Crystal	System	Method	Remark	min. Ir-Ir bond distance [Å]	Longest Ir-Ir bond distance [Å]	Iridium–chlorine bond distance to the adsorbate [Å]	Iridium–tantalum bond distance to the adsorbate [Å]
bare Ir(111) slab	surface Ir atom (bonded to 9 Ir, and to Cl and Ta of the adsorbate; 0.1 Å above the adsorbate-free surface's top heavy atom; one of 2 alike) beside the adsorbed product of the step TaCl5 → TaCl4* + Cl*, surface coverage 0.98 nm⁻²	r2SCAN+rVV10	the product may have lower forms	2.68	2.84	2.47	2.86